Within HSE06 with spin-orbit coupling, Cs2BaSrBi2 (Pmn21) is found to have a difference between the direct and fundamental band gaps (HSE06+SOC) of 0.00 eV and a spin–orbit lowering of the HSE06 gap Eg of 0.33 eV.
monoclinic Cl5Ge2Na (C2, monoclinic) was studied in a fit to the RPA's screening (on r2SCAN's bands), where its range-separation parameter of the model dielectric function equals 1.22 Å⁻¹.
monoclinic CrFe3O6 (Pc, monoclinic) was studied in r2SCAN+U, where its formation energy from the elements equals -1.86 eV/atom.
Within LDA, monoclinic ferroelectric tin hypothiodiphosphate is found to have a computed energy band gap of 1.93 eV.
orthorhombic Cs2KMnO4 (Pmn2_1, orthorhombic) was studied in r2SCAN+U, where its reaction energy for O2 evolution equals 5.60 eV per molecule and its first-step weight loss due to O2 release equals 3.4 %.
alpha-trimagnesium dibismuthide (P-3m1, trigonal) was studied in r2SCAN, where its V/N equals 27.8 Å³/atom.
Within r2SCAN+U, LiCo2F5 (I41/amd) is found to have a crystallographic density Dx of 3.51 g/cm3 and a formation energy with respect to competing phases of 84 meV per atom.
Within r2SCAN+rVV10, orthorhombic PtSe2Tl2 (Pbam, orthorhombic) is found to have a crystallographic density Dx of 9.84 g/cm3, a formation energy with respect to competing phases of 13 meV per atom and a cohesive energy (E_coh) of 3.68 eV/atom.
Within HSE06, orthorhombic LiS3Ta (Cmcm, orthorhombic) is found to have a computed energy band gap of 0.72 eV.
Within r2SCAN+rVV10, monoclinic Na2P2Pd (P2_1/c, monoclinic) is found to have a V/N of 17.6 Å³/atom.
Within RPBE, orthorhombic BO3Sb (Pna2_1, orthorhombic) (compare: mixture) is found to have a GGA-RPBE atomic volume of 18.92 Å³/atom and an energy of formation E_f at the RPBE level of -1.717 eV/atom.
Within PBE, Sc3Zr (P63/mmc) is found to have a crystallographic density Dx of 3.89 g/cm3, a formation energy with respect to competing phases of 21 meV per atom, a cohesive energy (E_coh) of 4.63 eV/atom and a DOS at the Fermi level of 2.03 per eV per atom.
TiAu2 (I4/mmm) was studied in r2SCAN, where its computed energy band gap equals 0.00 eV.
K2CrReO6 (Fm-3m) was studied in r2SCAN, where its V/N equals 11.5 Å³/atom.
Within r2SCAN, hexagonal BSi2Ta3Ti3 (P-62m, hexagonal) (ISPIN = 1) is found to have a rigidity modulus of 99 GPa and an E of 252 GPa.
Within r2SCAN, trigonal BeF4KLi (P31c, trigonal) is found to have a formation energy from the elements of -3.33 eV/atom.
Within r2SCAN, hexagonal As4Ba3CrK3 (P6_3mc, hexagonal) is found to have a V/N of 34.0 Å³/atom.
monoclinic FIN2Ti2 (C2/c, monoclinic) was studied in r2SCAN+rVV10, where its V/N equals 17.9 Å³/atom.
The (11-20) surface of ZrPd3Cd2 (P-3m1) was studied in r2SCAN, where its surface energy per unit area equals 1.25 J m-2.
α-caesium tetraiodocadmate (P2_1/m, monoclinic) was studied in r2SCAN+rVV10, where its computed energy band gap equals 3.24 eV.
Within r2SCAN+rVV10, tetragonal ordered PtSe0.5S0.5 (P-4m2, tetragonal) is found to have a crystallographic density Dx of 10.48 g/cm3 and a cohesive energy (E_coh) of 4.92 eV/atom.
tetragonal MnO2 (manganese(IV) oxide) (I-4, tetragonal) was studied in r2SCAN+U, where its magnetic moment equals 1.00 μ_B/atom.
orthorhombic Cr2NaO4 (Pnma, orthorhombic) was studied in r2SCAN+U, where its V/N equals 9.8 Å³/atom.
Within HSE06, YMg2F7 (P-31m) is found to have a computed minimum direct energy gap of 8.33 eV.